Ge(110):H, reaction Si2H6(g) + H* → SiH3* + SiH4(g) (exchange with a surface group; the molecule's Si atom gives one of its own H atoms to the leaving group, and takes the surface's) at a surface Ge atom, 1.36 nm² simulation cell
functional: HSE06-D3(BJ)//r²SCAN+rVV10
remark: not checked against measurements
transition-state energy relative to the adsorbed state: 1.74 eV
transition state energy with respect to the isolated reactants: 1.39 eV
barrier for the back reaction of the adsorbed products: 2.05 eV
effective energy barrier including the desorption step (largest climb from any state to any later state): 1.74 eV

otherwise hydrogen-covered (0001) face of 4H-SiC with bilayer steps, reaction F* + H* → HF(g) (recombinative desorption) at two neighbouring atoms of a step's edge (C-F and C-H), 2.62 nm² simulation cell
functional: r²SCAN+rVV10
remark: this method missed its lab check on barriers; a higher saddle may lie on the way; a spin crossing wasn't calculated; other bonds change too; the surface rearranged as it relaxed
activation barrier: 3.17 eV

OH-functionalized Si(100)-(2×1) with one OH/H pair on each dimer, identically oriented throughout the row, reaction O-H* + MgCp2 → O-Mg(C5H5)* + CpH (first ligand exchange), computational cell spanning 1.18 nm^2
functional: r²SCAN+rVV10
remark: this method missed its lab check on barriers; a higher saddle may lie on the way
transition-state energy above the adsorbed reactants: 0.24 eV
E_TS relative to the separated reactants: -0.50 eV
transition-state energy relative to the adsorbed products: 0.42 eV
overall E_a (max. rise from any state to a later state, incl. desorption): 0.24 eV

amorphous MoO3 with 4.1 OH per nm² (a model of molybdenum's native oxide), reaction Mo(NMe2)4 → Mo(NMe2)3* + NMe2* (with one of the surface's O pulled off it and onto the Mo; Mo(NMe2)4 = tetrakis(dimethylamido)molybdenum), 1.46 nm² cell
functional: HSE06-D3(BJ)//r²SCAN+rVV10
remark: r2SCAN+rVV10 missed its lab check on barriers; from a constrained structure, not a true saddle; its electronic state is in doubt; one patch of a glass that a learned potential made
ΔE‡ (from the adsorbed state): 2.14 eV
TS energy relative to separated reactants: -0.91 eV

amorphous SiO2 with 4.1 F per nm², ligand transfer F* + BCl3 → Cl* + BFCl2, which hands Cl to a top Si atom (originally bonded to 3 O and 1 F), 1.45 nm² cell
functional: ωB97M-V//r²SCAN+rVV10
remark: r2SCAN+rVV10 missed its lab check on barriers; one patch of a glass that a learned potential made
ΔE‡ relative to the adsorbed state: 1.61 eV
TS energy relative to separated reactants: 1.11 eV
E_TS − E_products(ads): 1.39 eV
overall activation barrier including product desorption (maximum energy increase from any state to a subsequent one): 1.61 eV

clean Ru(0001), reaction BCl3 → BCl2* + Cl* (dissociative adsorption), 1.01 nm² simulation cell
functional: RPBE//r²SCAN+rVV10
remark: r2SCAN+rVV10 missed its lab check on barriers
transition-state energy relative to the adsorbed state: 0.04 eV
transition state energy with respect to the isolated reactants: -0.19 eV
reverse activation barrier E_a(rev): 0.82 eV

otherwise H-covered Ge/Si(001)-(2×1) with 1 ML Ge, reaction SiHCl* → Si* + HCl(g) (elimination from an adsorbed fragment; the group's Cl leaves with one of its own H atoms) bridging the two atoms of one dimer (Ge and Ge), 2.36 nm² simulation cell
functional: RPBE//r²SCAN+rVV10
remark: not checked against measurements
activation barrier: 2.37 eV
barrier for the back reaction of the adsorbed products: 0.47 eV

Ir(111) with a terrace Br density of 3.9 per nm², etch step *IrBr2 + *Br → IrBr3(g) (the Ir is an adatom, and takes Br from the terrace), in-plane supercell area: 1.02 nm2
functional: r²SCAN+rVV10
remark: not checked against measurements; a higher saddle may lie on the way; the saddle may be that of another motion
activation barrier: 0.15 eV
E_TS − E_products(ads): 0.09 eV

bare TiN(100), reaction [C2H6N]* + Ru(C6H6)(chd) → [C2H6N]Ru(C6H6)* + chd (Ru(C6H6)(chd) = (benzene)(1,3-cyclohexadiene)ruthenium) at a full inhibitor layer of bis(dimethylamino)dimethylsilane (bound by SiMe2(NMe2)2 → SiC4H12N* + C2H6N*; 1.1 per nm²), 1.78 nm² cell
functional: optB88-vdW//r²SCAN+rVV10
remark: not checked against measurements; from a constrained structure, not a true saddle; its electronic state is in doubt; the true top may be higher
ΔE‡ (from the adsorbed state): 2.60 eV

β-Si3N4(0001) slab whose surface carries 6.0 F atoms and 6.0 NH species per nm², ligand transfer F* + SiCl4 → Cl* + SiFCl3, which hands Cl to a top Si atom (originally bonded to 3 N and 1 F), in-plane supercell area: 1.50 nm2
functional: ωB97M-V//r²SCAN+rVV10 with a CCSD(T) cluster correction
remark: r2SCAN+rVV10 missed its lab check on barriers
ΔE‡ relative to the adsorbed state: 2.55 eV
TS energy relative to separated reactants: 2.15 eV
E_TS − E_products(ads): 2.50 eV
overall activation barrier including product desorption (maximum energy increase from any state to a subsequent one): 2.55 eV

a-HfO2 with an OH site density of 6.7 sites/nm², reaction O-H* + Hf(MeCp)2Me2 → O-Hf(MeCp)2Me* + CH4 (Hf(MeCp)2Me2 = dimethylbis(methylcyclopentadienyl)hafnium) at a full inhibitor layer of bis(dimethylamino)dimethylsilane (bound by SiMe2(NMe2)2 + H* → SiC4H12N* + C2H7N; 1.7 per nm²), 1.19 nm² periodic slab model
functional: ωB97M-V//r²SCAN+rVV10
remark: not checked against measurements; crowded by its periodic images; one patch of a glass that a learned potential made
ΔE‡ (from the adsorbed state): 1.68 eV

H-covered AlN(0001)-2×2 with N adatoms, reaction Al(CH3)3(g) + H* → Al(CH3)2* + CH4(g) (exchange with a surface group; the molecule's C atom bonds to the surface group's H atom, and the rest of the molecule stays on the surface) at a surface N adatom, 1.00 nm² cell
functional: ωB97M-V//r²SCAN+rVV10
remark: not checked against measurements
E_a from an intermediate: 1.67 eV
transition state energy with respect to the isolated reactants: -0.36 eV
barrier for the back reaction out of an intermediate: 2.30 eV

clean W(110) surface, reaction Mo(C6H6)2 → Mo(C6H6)* + C6H6* at a full inhibitor layer of acetic acid (bound by AcOH → C2H3O2* + ½ H2; 7.4 per nm²), 1.48 nm² periodic slab model
functional: optB88-vdW//r²SCAN+rVV10
remark: not checked against measurements; a surface atom is drawn up, over an unknown barrier; from a constrained structure, not a true saddle; includes a rearrangement of the surface; its electronic state is in doubt; the inhibitors move aside, over an unknown barrier
ΔE‡ (from the adsorbed state): 9.18 eV

rutile SnO2(110), hydroxylated with 4.7 terminal OH/nm² and 4.7 bridging OH/nm², reaction O-H* + Sn(NMe2)4 → O-Sn(NMe2)3* + HNMe2 (first ligand exchange), 1.29 nm² simulation cell
functional: rev-vdW-DF2//r²SCAN+rVV10
remark: r2SCAN+rVV10 missed its lab check on barriers; a barrierless path may exist; sensitive to the slab's thickness
transition-state energy relative to the adsorbed state: -0.11 eV
transition state energy with respect to the isolated reactants: -0.92 eV

hydroxylated α-Al2O3(0001) with 15.3 bridging OH/nm², reaction O-H* + Hf(NEt2)4 → O-Hf(NEt2)3* + HNEt2 (first ligand exchange), 1.37 nm² simulation cell
functional: rev-vdW-DF2//r²SCAN+rVV10
remark: r2SCAN+rVV10 missed its lab check on barriers; a higher saddle may lie on the way
transition-state energy relative to the adsorbed state: 0.74 eV
transition state energy with respect to the isolated reactants: -0.26 eV
barrier for the back reaction of the adsorbed products: 0.02 eV

amorphous Si2N2O (1.7 NH2/nm², 3.4 OH/nm², 3.4 NH/nm²), reaction O-H* + Hf(NMe2)4 → O-Hf(NMe2)3* + HNMe2 (with further changes of bonds; Hf(NMe2)4 = tetrakis(dimethylamido)hafnium), 1.18 nm² periodic slab model
functional: r²SCAN+rVV10
remark: this method missed its lab check on barriers; crowded by its periodic images; its edge-sharing tetrahedra may be unusually reactive; one patch of a glass that a learned potential made; the adsorbed molecule has a nearly broken bond; the slab has a lower form
ΔE‡ (from the adsorbed state): 0.05 eV